According to r²SCAN, BaPtIn6 (P4/mmm, No. 123) has an Im ε_inter at ħω = 3 eV of 15 and an Im ε_inter at ħω = 5 eV of 4.7.
According to HSE, Ag2O3 (Fdd2) has a theoretical bandgap energy of 1.75 eV.
At the r2SCAN+U level, Cs3Pu(PO4)2 (C2/m, No. 12) shows a 5p orbital population per Cs atom (occupied states) of 5.9, a normalized first moment of the occupied Cs 5p projected density of states about the VBM of -8.74 eV, a 6d orbital population per Pu atom (occupied states) of 1.3, a normalized first moment of the occupied Pu 6d projected density of states about the VBM of -5.74 eV, a 5f orbital population per Pu atom (occupied states) of 5.2 and a normalized first moment of the occupied Pu 5f projected density of states about the VBM of -0.49 eV.
At the r²SCAN level, La3IrSn3Ge2 (P-62m) shows an Im ε_inter at ħω = 3 eV of 16 and an Im ε_inter at ħω = 5 eV of 8.4.